Computed values

compound & symmetry & system & method & remark & result \\
\hline
Cu & Fm-3m, #225 & decohesion at a (111) layer of selenium atoms substituting for copper, Se coverage 4.52 atoms nm⁻² or 1 per 4 primitive 1×1 cells, no net cell charge, cleavage through a 2.06 Å interlayer gap & r²SCAN & not checked against measurements & change in rigid work of separation per Se atom relative to the pure crystal -1.59 eV; theoretical cohesive strength for rigid-block separation 14.2 GPa; change in peak cohesive stress (σ$_{max}$ − σ$_{max}$,pure)/σ$_{max}$,pure -36.3 % \\
wurtzite GaN alloyed with Zn and W at 6.25% and 2.08% of the cation sites, respectively & - & cell and ions relaxed to zero stress, one Ga$_{44}$Zn$_3$WN$_{48}$ SQS cell, single ferroelectric domain & PBEsol & not checked against measurements & stiffness tensor element c$_{11}$ 329 GPa; stiffness tensor element c$_{12}$ 127 GPa; stiffness tensor element c$_{13}$ 93 GPa; stiffness tensor element c$_{33}$ 353 GPa; stiffness tensor element c$_{44}$ 85 GPa \\